Computed values

formula & method & density of states within about 0.2 eV of the Fermi level [states/eV per atom] & mean Fermi velocity [10⁵ m/s] & energy relative to the I4/mmm structure [meV/atom] \\
\hline
hexagonal close-packed Ca & LDA & 1.202 & 2.941 & -12.50 \\